Simulation summary

Formula  Symmetry  Case  Functional  Remark  Result
triclinic YScHf2Ag2  P-1, No. 2  -  r2SCAN+SOC  doubtful: it includes the strain energy of another functional's geometry  formation energy per atom -0.12 eV atom⁻¹
tetragonal ZrMoN  P4/nmm, No. 129  -0.5% uniaxial strain along [110]  r2SCAN  -  electron-phonon interaction constant lambda 0.478; electron mean free path λ (300 K) 7.287 nm
rhombohedral In4Al3As2Bi5  R3m, No. 160  on the lattice of In4Al3As2Sb5  PBEsol  -  calculated band gap 0.00 eV
V4SiS8  F-43m  on the lattice of V4SiSe8  rMS-RPBEl  -  total magnetic moment per atom 0.31 μB/atom
orthorhombic ordered ZrAl0.5In0.5  Pmmm, No. 47  -  PBEsol  without LO-TO splitting  highest optical phonon frequency at Γ 268 cm^-1
tetragonal CuAg8  I4/mmm, No. 139  -  WC  -  cell volume per atom 16.3 A^3/atom
rhombohedral ordered Si0.25Ge0.75  R3m, No. 160  +1.5% biaxial strain in the (0001) plane  HSE06  -  calculated band gap 0.73 eV
orthorhombic LaAu2Si2  Fmmm, No. 69  -  LDA  -  calculated band gap 0.00 eV
Sc3AlN4  Cmmm  -0.5% biaxial strain in the (001) plane  HSE06  -  calculated band gap 1.28 eV
monoclinic Cu2ZnI3Cl  Cm, No. 8  -  GFN1-xTB (tight binding)  -  speed of sound (longitudinal, polycrystalline) 3.210 km/s; transverse wave speed c_T in a polycrystalline solid 1.669 km/s; Debye temperature Θ_D from the average sound velocity 177.9 K
orthorhombic TiNiCu  Cmcm, No. 63  -  PBEsol  without LO-TO splitting  highest optical phonon frequency at Γ 266 cm^-1
monoclinic ScSO  Cm, No. 8  -  DD-r2SCANH  -  calculated band gap 3.13 eV